According to ensemble Monte Carlo (on r2SCAN's valleys corrected by HSE06), CdZn3S4 (space group P-43m, cubic) has a percentage fall in electron velocity from its maximum on doubling the field of 36 %, a peak electron drift velocity of 1.92 10⁷ cm/s, a field required for 90% of maximum electron velocity of 53 kV/cm, an electron mobility parallel to the electric field (Monte Carlo) of 510 cm²/Vs, a threshold field Eth for peak electron velocity of 68 kV/cm and an electron ⟨E⟩ at 100 kV/cm of 0.899 eV.
According to ensemble Monte Carlo (on r2SCAN's valleys corrected by HSE06), LiBeAs (space group P4/nmm, tetragonal) has a percentage fall in electron velocity from its maximum on doubling the field of 20 %, a peak electron drift velocity of 1.50 10⁷ cm/s, a field required for 90% of maximum electron velocity of 69 kV/cm, an electron mobility parallel to the electric field (Monte Carlo) of 340 cm²/Vs, an electron ⟨E⟩ at 100 kV/cm of 0.151 eV and a transient electron drift velocity averaged over the initial 50 nm at 100 kV/cm of 1.57 10⁷ cm/s.
According to ensemble Monte Carlo (on r2SCAN's valleys corrected by HSE06), AgZn2GaS4 (space group I-42m, tetragonal) has a percentage fall in electron velocity from its maximum on doubling the field of 33 %, a peak electron drift velocity of 1.84 10⁷ cm/s, a transient electron drift velocity averaged over the initial 50 nm at 100 kV/cm of 2.23 10⁷ cm/s and an electron drift velocity at 100 kV/cm of 1.55 10⁷ cm/s.
According to ensemble Monte Carlo (on r2SCAN's valleys corrected by HSE06), Cu2SiSe3 (space group Cc, monoclinic) (remark: with imaginary phonons left out) has a percentage fall in electron velocity from its maximum on doubling the field of 26 %, a peak electron drift velocity of 1.50 10⁷ cm/s, a field required for 90% of maximum electron velocity of 7.7 kV/cm, an electron mobility parallel to the electric field (Monte Carlo) of 2600 cm²/Vs, a threshold field Eth for peak electron velocity of 11 kV/cm and an electron ⟨E⟩ at 20 kV/cm of 0.218 eV.
According to ensemble Monte Carlo (on r2SCAN's valleys corrected by HSE06), CuHg2AlS4 (space group I-4, tetragonal) has a percentage fall in electron velocity from its maximum on doubling the field of 27 %, a peak electron drift velocity of 1.692 10⁷ cm/s, a field required for 90% of maximum electron velocity of 31 kV/cm, an electron mobility parallel to the electric field (Monte Carlo) of 570 cm²/Vs, a threshold field Eth for peak electron velocity of 42 kV/cm and an electron ⟨E⟩ at 100 kV/cm of 0.829 eV.
According to ensemble Monte Carlo (on r2SCAN's valleys corrected by HSE06), Sr3As4 (space group Fdd2) has a percentage fall in electron velocity from its maximum on doubling the field of 14 %, a peak electron drift velocity of 0.48 10⁷ cm/s, a field required for 90% of maximum electron velocity of 58 kV/cm, an electron mobility parallel to the electric field (Monte Carlo) of 100 cm²/Vs, an electron ⟨E⟩ at 20 kV/cm of 0.047 eV and a transient electron drift velocity averaged over the initial 50 nm at 20 kV/cm of 0.18 10⁷ cm/s.
According to ensemble Monte Carlo (on r2SCAN's valleys corrected by HSE06), Ag2BeSnS4 (space group I-42m, tetragonal) has a percentage fall in electron velocity from its maximum on doubling the field of 17 %, a peak electron drift velocity of 1.53 10⁷ cm/s, a field required for 90% of maximum electron velocity of 44 kV/cm, an electron mobility parallel to the electric field (Monte Carlo) of 540 cm²/Vs, an electron ⟨E⟩ at 100 kV/cm of 0.256 eV and a transient electron drift velocity averaged over the initial 50 nm at 100 kV/cm of 1.87 10⁷ cm/s.
At the ensemble Monte Carlo (on r2SCAN's valleys corrected by HSE06) level, In3GaP4 (space group P-43m, cubic) shows a percentage fall in electron velocity from its maximum on doubling the field of 15 %, a peak electron drift velocity of 2.09 10⁷ cm/s, a field required for 90% of maximum electron velocity of 8.6 kV/cm, an electron mobility parallel to the electric field (Monte Carlo) of 4000 cm²/Vs, an electron ⟨E⟩ at 100 kV/cm of 0.810 eV and a transient electron drift velocity averaged over the initial 50 nm at 100 kV/cm of 4.38 10⁷ cm/s.
At the ensemble Monte Carlo (on r2SCAN's valleys corrected by HSE06) level, Zn2TeS (space group Cm, monoclinic) shows a percentage fall in electron velocity from its maximum on doubling the field of 22 %, a peak electron drift velocity of 1.56 10⁷ cm/s, a field required for 90% of maximum electron velocity of 29 kV/cm, an electron mobility parallel to the electric field (Monte Carlo) of 660 cm²/Vs, a threshold field Eth for peak electron velocity of 40 kV/cm and an electron ⟨E⟩ at 100 kV/cm of 0.758 eV.
At the ensemble Monte Carlo (on r2SCAN's valleys corrected by HSE06) level, SrLuCuSe3 (space group Cmcm, orthorhombic) shows a percentage fall in electron velocity from its maximum on doubling the field of 28 %, a peak electron drift velocity of 0.94 10⁷ cm/s, a field required for 90% of maximum electron velocity of 90 kV/cm, an electron mobility parallel to the electric field (Monte Carlo) of 91 cm²/Vs, a threshold field Eth for peak electron velocity of 110 kV/cm and an electron ⟨E⟩ at 20 kV/cm of 0.042 eV.
At the ensemble Monte Carlo (on r2SCAN's valleys corrected by HSE06) level, CaCd2Te3 (space group Cc, monoclinic) shows a percentage fall in electron velocity from its maximum on doubling the field of 31 %, a peak electron drift velocity of 1.12 10⁷ cm/s, a field required for 90% of maximum electron velocity of 26 kV/cm, an electron mobility parallel to the electric field (Monte Carlo) of 440 cm²/Vs, a threshold field Eth for peak electron velocity of 34 kV/cm and an electron ⟨E⟩ at 100 kV/cm of 0.699 eV.
According to ensemble Monte Carlo (on r2SCAN's valleys corrected by HSE06), Hg2ZnS3 (space group Cmc21, orthorhombic) has a percentage fall in electron velocity from its maximum on doubling the field of 31 %, a peak electron drift velocity of 2.06 10⁷ cm/s, a field required for 90% of maximum electron velocity of 28 kV/cm, an electron mobility parallel to the electric field (Monte Carlo) of 810 cm²/Vs, a threshold field Eth for peak electron velocity of 36 kV/cm and an electron ⟨E⟩ at 100 kV/cm of 1.232 eV.